{"formula": "1T-tantalum(IV) sulfide", "sg": "P-3m1", "case": "P_S, 1 in 18", "xc": "DFT (PBE)", "density of electronic states g(E) within roughly 0.4 eV on either side of the Fermi level [states/eV per atom]": 0.440}